- V₂Mo₃Cr₄ (P3̄m1): r2SCAN+rVV10 computed band gap 0.0 eV